Calculated properties

Crystal & Space group & Case & Method & Remark & Result & experimental value \\
\hline
ordered YNaSTe$_{0.5}$Se$_{0.5}$ & Amm2 & - & DFT-HSE06 & - & directionally averaged hole effective mass (harmonic mean) 0.379 m_0; excess enthalpy over a mechanical mixture of Cmmm YNaSSe and Cmmm YNaSTe 2.833 meV per atom & - \\
ordered TaGe$_{0.25}$Sn$_{0.75}$ & Cmmm & - & DFT-r2SCAN & - & atomic volume 19 Å^3/atom & - \\
HfTi$_2$Fe$_3$Al$_6$ & Imm2 & - & PET-OMat-S (machine-learned potential) & - & atomic volume 14 Å^3/atom & - \\
ScGeS & P4/nmm & - & r2SCAN+SOC & - & atomic volume 18 Å^3/atom & - \\
boron monoselenide (BSe) & R$\bar{3}$m & - & HSE06+D3(BJ) & - & theoretical band-gap energy 2.7 eV & - \\
MoNi & P4/mmm & - & DFT-HSE06 & without LO-TO splitting & highest optical phonon frequency at Γ 239 cm-1 & - \\
RbAuH3 & I4/mmm & - & DFT-PBEsol & - & E$_{form}$ -0.2 eV per atom & - \\
MnAl$_3$ & Pm$\bar{3}$m & under 12 GPa pressure & GW (G0W0 from PBEsol) & - & theoretical band-gap energy 0.0 eV & MnAl3 (phase not stated) at ambient pressure: band gap = 0 eV (metallic, no gap) \\
Cu$_4$Ni$_2$Sn$_3$Sb$_3$ & R32 & ε$_{biax}$ = +1% in the (11$\bar{2}$0) plane & DFT-HSE06 & - & electronic density of states near the Fermi level (within about 0.4 eV) 0.334 states/eV per atom; strain energy per atom 1.417 meV per atom; direction-averaged in-plane stress σ$_{ip}$ (positive for tension) 1.181 GPa & - \\
TiPtSi & F$\bar{4}$3m & under 3 GPa pressure & DFT-HSE06 & - & theoretical band-gap energy 1.6 eV & - \\
LuAlBr$_5$Cl & P1 & - & HSE06+D3 & - & crystal density 4.299 g cm⁻³; average nearest-neighbor distance 2.479 Å; lattice constant a 6.623 Å; unit-cell edge length b 6.762 Å; lattice parameter c 6.652 Å; mean separation ⟨d⟩ between chlorine and its 2 closest neighbors 2.469 Å & - \\
BaCrNiAs$_2$ & I$\bar{4}$m2 & ε$_{biax}$ = +2.4% in the (100) plane & r2SCAN+rVV10 & doubtful & atomic volume 21 Å^3/atom & - \\
BiSb$_3$Nb$_4$O$_{16}$ & P1 & - & DFT-r2SCAN & - & atomic volume 14 Å^3/atom & - \\
CdI2-type SiS2 & P-3m1 & +3% biaxial strain in the (0001) plane & HSE06+D3 & - & lattice constant a 3.355 Å; lattice parameter c 5.894 Å; crystal density 2.665 g cm⁻³; average nearest-neighbor distance 2.321 Å; shortest S nearest-neighbour distance 2.321 Å; longest S bond length in the first coordination shell 2.321 Å & unstrained SiS2 (Ibam): density = 2 g/cm³ \\
CaBi$_2$S$_2$O$_2$ & Cm & - & DFT-r2SCAN & - & E$_{form}$ -1.3 eV per atom & - \\
Hf$_3$Ta$_2$NbC$_6$ & P$\bar{3}$m1 & cell parameters taken from Ti$_3$Ta$_2$NbC$_6$ & DFT-HSE06 & - & electronic density of states near the Fermi level (within about 0.4 eV) 0.214 states/eV per atom & - \\
TaTi$_2$W$_3$ & Amm2 & - & DFT-HSE06 & - & lowest q = 0 optical phonon frequency ν$_{opt}$ (minus sign if imaginary) 125.5 cm-1 & - \\
silver plumbite (Ag$_2$PbO$_2$) & C2/c & ε$_{biax}$ = +1.2% in the (010) plane & DFT-PBEsol & - & static dielectric constant κ 14 & - \\
ScPtRhIn & F$\bar{4}$3m & - & MACE-MPA-0 (machine-learned potential) & - & lowest q = 0 optical phonon frequency ν$_{opt}$ (minus sign if imaginary) 102.7 cm-1 & - \\
LiHfPdAl & F-43m & - & WC & - & E$_{form}$ -0.6 eV per atom & - \\
Sn2O3 & R-3 & +2.4% biaxial strain in the (0001) plane & ωB97X & - & theoretical smallest direct gap 7.751 eV & - \\
AgInTe$_2$O$_8$ & C2/m & ε$_{biax}$ = +3% in the (001) plane & PET-MAD-S 1.6 (machine-learned potential) & doubtful: it relaxed to a cell whose proportions differ from the given one's by over 8% & lowest q = 0 optical phonon frequency ν$_{opt}$ (minus sign if imaginary) 52.42 cm-1 & - \\
W$_2$TiCuAl$_8$ & P312 & - & DFT-PBEsol & - & atomic volume 15 Å^3/atom & - \\
TiRh2NiB & P4/mmm & - & DFT-HSE06 & - & S-wave velocity of the polycrystalline material 3.016 km/s; Debye temperature from elastic constants 433.6 K & - \\